At the RPBE level, the zinc-blende SnGe(110) surface (slab thickness 11.0 Å, H-passivated) (remark: doubtful: it includes the strain energy of another functional's geometry) shows a surface energy referenced to the bulk and molecular H<sub>2</sub> of 0.317 J/m2.
At the PET-OMAD-S (machine-learned potential) level, the GeSi<sub>3</sub>(010) surface (Pmn2<sub>1</sub>, no. 31) (slab thickness 7.8 Å, H-passivated) shows a surface energy referenced to the bulk and molecular H<sub>2</sub> of 0.222 J/m2.
According to LDA, the alpha-Sn(110) surface (slab thickness 14.1 Å, H-passivated) (remark: doubtful: it includes the strain energy of another functional's geometry) has a surface energy referenced to the bulk and molecular H<sub>2</sub> of 0.416 J/m2.
According to r²SCAN, the SnGe<sub>3</sub>(001) surface (C2/m, no. 12) (slab thickness 21.5 Å, H-passivated) (remark: doubtful: it includes the strain energy of another functional's geometry) has a surface energy referenced to the bulk and molecular H<sub>2</sub> of 0.661 J/m2.
At the MACE-MPA-0 (machine-learned potential) level, the 4H-Ge(0001) surface (slab thickness 13.3 Å, H-passivated) shows a surface energy referenced to the bulk and molecular H<sub>2</sub> of 0.295 J/m2.
According to BLYP, the (110) surface of C (Fd-3m) (6.3 Å film, hydrogen-capped) has a surface energy referenced to the bulk and molecular H<sub>2</sub> of -0.911 J/m2.
According to SevenNet-l3i5 (machine-learned potential), the SnSi<sub>2</sub>Ge<sub>3</sub>(11-20) surface (P3m1, no. 156) (slab thickness 4.1 Å, H-passivated) has a surface energy referenced to the bulk and molecular H<sub>2</sub> of 0.351 J/m2.
According to r²SCAN, the 2H-SiC(10-10) surface (slab thickness 5.4 Å, H-passivated) (remark: doubtful: it includes the strain energy of another functional's geometry) has a surface energy referenced to the bulk and molecular H<sub>2</sub> of -0.003 J/m2.
At the PET-OMat-S (machine-learned potential) level, the Ge<sub>5</sub>Si(11-20) surface (P3m1, no. 156) (slab thickness 8.1 Å, H-passivated) shows a surface energy referenced to the bulk and molecular H<sub>2</sub> of 0.222 J/m2.
According to PET-OMAD-S (machine-learned potential), the Ge<sub>2</sub>Sn(11-20) surface (P-3m1, no. 164) (slab thickness 6.3 Å, H-passivated) has a surface energy referenced to the bulk and molecular H<sub>2</sub> of 0.354 J/m2.
According to PBEsol, the SiGe(100) surface (Imm2, no. 44) (slab thickness 5.9 Å, H-passivated) has a surface energy referenced to the bulk and molecular H<sub>2</sub> of 0.262 J/m2.
According to MACE-MPA-0 (machine-learned potential), the Si(110) surface (slab thickness 11.6 Å, H-passivated) has a surface energy referenced to the bulk and molecular H<sub>2</sub> of 0.021 J/m2.
According to LDA, the (100) surface of Ge2Si (Imma) (4.0 Å film, hydrogen-capped) (remark: doubtful: it includes the strain energy of another functional's geometry) has a surface energy referenced to the bulk and molecular H<sub>2</sub> of 0.090 J/m2.
At the PBEsol level, the (11-20) surface of SnSiGe2 (R3m) (8.2 Å film, hydrogen-capped) shows a surface energy referenced to the bulk and molecular H<sub>2</sub> of 0.234 J/m2.
According to PBEsol, the (100) surface of Si3GeSn2 (Imm2) (4.1 Å film, hydrogen-capped) has a surface energy referenced to the bulk and molecular H<sub>2</sub> of 0.236 J/m2.
At the PBEsol level, the zinc-blende SnC(110) surface (slab thickness 10.7 Å, H-passivated) shows a surface energy referenced to the bulk and molecular H<sub>2</sub> of -0.220 J/m2.
According to rev-vdW-DF2, the SnSi<sub>2</sub>(110) surface (Imma, no. 74) (slab thickness 9.7 Å, H-passivated) (remark: doubtful: it includes the strain energy of another functional's geometry) has a surface energy referenced to the bulk and molecular H<sub>2</sub> of 0.208 J/m2.
At the PBE level, the SnGe<sub>4</sub>Si(11-20) surface (P3m1, no. 156) (slab thickness 4.1 Å, H-passivated) shows a surface energy referenced to the bulk and molecular H<sub>2</sub> of 0.248 J/m2.
According to PET-OMAD-S (machine-learned potential), the (11-20) surface of Si2GeSn (P3m1) (4.1 Å film, hydrogen-capped) has a surface energy referenced to the bulk and molecular H<sub>2</sub> of 0.216 J/m2.
According to PET-OMat-S (machine-learned potential), the Sn<sub>2</sub>GeSi(11-20) surface (R3m, no. 160) (slab thickness 8.4 Å, H-passivated) has a surface energy referenced to the bulk and molecular H<sub>2</sub> of 0.077 J/m2.
According to PBEsol, the SiGe<sub>3</sub>(11-20) surface (P3m1, no. 156) (slab thickness 6.0 Å, H-passivated) has a surface energy referenced to the bulk and molecular H<sub>2</sub> of 0.193 J/m2.
At the PET-OMat-S (machine-learned potential) level, the (11-20) surface of Si3Ge2Sn (P3m1) (6.0 Å film, hydrogen-capped) shows a surface energy referenced to the bulk and molecular H<sub>2</sub> of 0.079 J/m2.
According to rSCAN, the GeSi<sub>4</sub>(001) surface (C2/m, no. 12) (slab thickness 8.3 Å, H-passivated) (remark: doubtful: it includes the strain energy of another functional's geometry) has a surface energy referenced to the bulk and molecular H<sub>2</sub> of 0.365 J/m2.
According to LDA, the SiSn(100) surface (Imm2, no. 44) (slab thickness 6.3 Å, H-passivated) (remark: doubtful: it includes the strain energy of another functional's geometry) has a surface energy referenced to the bulk and molecular H<sub>2</sub> of 0.078 J/m2.